Simulation summary

Task: estimate the r2SCAN+rVV10 result for H-covered InP(110) at a coverage of 10.9 H atoms/nm², starting from the clean surface (1.47 nm² cell) (remark: a rebuilt layer, which a real surface needn't reach).
Answer: avg. Bader partial charge prior to modification, surface P binding 1 added H -0.86 e, mean Bader charge of surface P bonded to 1 added H, after modification -0.17 e, average initial length of the P–In back bonds left unbroken by the modification, for surface P atoms that bond to 1 added H 2.535 Å and average length of the unbroken P–In back bonds after surface modification, for surface P atoms with 1 added H attached 2.572 Å

Task: estimate the RPBE on rescaled r2SCAN geometries result for N_i in TaC (Fm-3m) (most stable site, N next to 1 C, N taken from N2 gas) (remark: not checked against measurements).
Answer: energy of solution ΔE_sol (ZPE not included) 4.27 eV and E_sol incl. r2SCAN ZPE 4.34 eV

Task: estimate the r2SCAN+rVV10 result for the etch step *TiBr + HBr(g) → *TiBr-Br + H (on 1 O) (HBr splitting its H-Br bond; once the site has reacted with 1 HBr) on clean rutile TiO2(110) surface (1.15 nm² cell) (remark: not checked against measurements; other bonds change too; sensitive to the slab's thickness; the product isn't quite the equation's).
Answer: reaction energy ΔEr from the isolated reactants to the product -0.54 eV

Q: What does a collision-limit estimate on ωB97M-V//PBE0-D3(BJ) give for the gas-phase reaction Ni(CO)3(NH3) → Ni(CO)3 + NH3 (remark: not checked against measurements)?
A: The upper limit of log10 k∞ (k∞ in s⁻¹) at 200 °C is 11.3, the upper limit of log10 k∞ (k∞ in s⁻¹) at 300 °C is 12.4 and the upper limit of log10 k∞ (k∞ in s⁻¹) at 400 °C is 13.1.